Calculated properties

According to DD-PBE0 on HSE06 geometries, interstitial Mo in wurtzite GaN [P63mc] (charge +3, spin 3/2, about Cs symmetry) has a summed spin population Σρ(Ga) of 0.20 electrons, a summed spin population Σρ(Mo) of 2.08 electrons and a summed spin population Σρ(N) of 0.72 electrons.